First-principles data

Q: What does ωB97M-V/SMD//B3LYP-D4 give for the intermediate in the aqueous cleavage of the Ge-N bond of Ge(OH)3-NHGeH3 (a cluster model of germanium oxynitride) by HF with H3O⁺ (3 further explicit waters, etchant at 1 mol/L, its parts already together, associative path; at this point: adduct)?
A: The Ge-N Wiberg bond order (bond to the leaving group) is 0.52, the intrinsic atomic orbital charge on the central Ge is 1.75 e, the intrinsic atomic orbital charge on the leaving N is -0.86 e and the Ge-F Wiberg bond order (new bond) is 0.47.

Q: What does DFT-r2SCAN give for Mo on Al's site in TiAl3 (I4/mmm) (the lowest of the inequivalent sites) (remark: not checked against measurements)?
A: The solution energy (against bulk Mo and bulk Al) is 0.92 eV.

Q: What does ωB97X-D3(BJ) give for gaseous BH2(NMe3)⁺ (singlet, cation of: dihydrido(trimethylamine)boron)?
A: The zero-point energy is 3.977 eV.

Task: estimate the HSE06-D3(BJ)//r2SCAN+rVV10 result for the etch step (*Ge)3GeCl + H2O(g) → (*Ge)2GeCl(OH) + *GeH (H2O breaking the Ge-Ge back bond) on Ge(111), with one Cl on each top Ge atom (1.25 nm² cell) (remark: r2SCAN+rVV10 missed its lab check on barriers).
Answer: activation barrier (from the adsorbed state) 2.43 eV, transition-state energy (relative to the separated reactants) 2.30 eV, reverse barrier 1.09 eV and overall barrier (largest rise from any state to a later one) 2.43 eV

Task: estimate the detailed balance with unit sticking on r2SCAN+rVV10//rev-vdW-DF2 result for HN(CH$_3$)$_2$ on Mo(110) (remark: the same calculation in rev-vdW-DF2 missed its lab check on binding energies).
Answer: log10 of the desorption rate constant in s⁻¹ (200 °C) 2.3, log10 of the desorption rate constant in s⁻¹ (300 °C) 4.8 and log10 of the desorption rate constant in s⁻¹ (400 °C) 6.5

Task: estimate the DFT-r2SCAN result for N diffusing interstitially in IGZO (P2/m, No. 10) (with its cations ordered, path: the lowest for long-range travel along one line, charge -1) (remark: not checked against measurements).
Answer: migration barrier 1.16 eV

Q: What does r2SCAN+rVV10 give for one W atom on free-standing monolayer 1H-MoS2 with one S vacancy in the upper face, at 6% biaxial tension (where it lands from above)?
A: The Bader charge of W is 0.73 e, the Hirshfeld moment of W is 0.00 μB, the net spin moment is 0 μB, the shortest W-S distance is 2.37 Å and the shortest W-Mo distance is 2.46 Å.

Task: estimate the transition-state theory on HSE06-D3(BJ)//r2SCAN+rVV10 result for the etch step F2(g) → F (on a further Si) + F (on the site's own Si and its neighbour Ge), with the surface's Si-Ge parted (the first reaction of F2 near the Si-Si back bond of (*Ge)(*GeF)(*Si)SiF) on F-terminated Si$_{0.5}$Ge$_{0.5}$(100)-(2×1) with one F per dimer atom (at a site with one Si that starts bonded to F at 1.59, Si at 2.35, Ge at 2.39 and Ge at 2.47 Å, 1.22 nm² cell) (remark: r2SCAN+rVV10 missed its lab check on barriers; another bond may react more easily; one random arrangement of the alloy; the saddle may be that of another motion).
Answer: log10 of the rate of crossing the barrier in s⁻¹ (from the gas at 1 Torr, per free site, 25 °C) 3.6, log10 of the rate of crossing the barrier in s⁻¹ (from the gas at 1 Torr, per free site, 250 °C) 3.7 and log10 of the rate of crossing the barrier in s⁻¹ (from the gas at 1 Torr, per free site, 600 °C) 3.9